DFT results

TiSiN2O [Cc, No. 9], -1.2% (010) biaxial strain by DFT (r2SCAN) => energy difference ΔE with respect to the unstrained lattice 2.515 meV atom⁻¹, average in-plane normal stress (+ tensile, − compressive) -2.099 GPa